Calculated properties

Calculations on the (10-10) surface of SrAgIn (P-62m) (13.5 Å film) with vdW-DF-cx yield a density of states within about 0.2 eV of the Fermi level of 0.580 states/eV per atom.

With r²SCAN, we obtain for a Ga2AuPt(010) slab (Pmc21) (12.7-Å-thick slab) a density of states within about 0.2 eV of the Fermi level of 0.237 states/eV per atom.